Within PBEsol, Ti4CuAg in #123 is found to have a resistivity from phonons at 300 K (in the basal plane) of 39.01 μΩ cm, a resistivity from phonons at 300 K (along c) of 34.59 μΩ cm, an electron-phonon coupling constant λ of 0.339 and an electrons' mean free path at 300 K of 5.168 nm.